formula	space group	system	functional	remark	result
RuCo3Cu	R3m	-	PET-OMat-S (machine-learned potential)	-	K0 188 GPa
Pb3SeO6	R-3	on the lattice of Ba3SeO6	DD-r2SCANH	-	theoretical band gap 2.56 eV
NaLi2LaP2	P-3m1	-	PET-OMAD-S (machine-learned potential)	-	min. optical phonon freq. at Γ (imag. as negative) 117.2 cm^-1
NpSeO5	-	2D sheet	PBEsol+U+D3(BJ)	-	largest local spin magnetic moment μ_spin 0.780 μB
Eu2Co3Ge5	Ibam	-	PBE+U	-	net magnetic moment μ 1.32 μ_B/atom
PdHgF6	R-3	-	WC	doubtful	hole effective mass (harmonic mean over directions) 2.762 m₀
MoRh8	I4/mmm	-2% biaxial strain in the (001) plane	r²SCAN	-	strain perpendicular to the (001) plane 1.925 %
TiPtTe4	P2/m	-	LAK	-	theoretical band gap 0.00 eV
ZrCdAl2	P4/mmm	on the lattice of ZrGaAl2	HSE06	-	single-crystal elastic constant C13 75.02 GPa; single-crystal elastic constant C33 240.4 GPa; single-crystal elastic constant C44 84.83 GPa; Voigt-Reuss-Hill Poisson ratio ν_VRH 0.238; longitudinal wave velocity of the polycrystalline aggregate 6.445 km/s; speed of sound (shear waves, polycrystal) 3.778 km/s
Co2Si3	P-3m1	-	PBEsol	-	volume 11.6 Å³ per atom
Cd2HgMgTe4	Cm	-	r²SCAN	-	E_form -0.59 eV atom⁻¹
Pb3Cd2Te5	R-3m	-	PBEsol	-	volume 30.7 Å³ per atom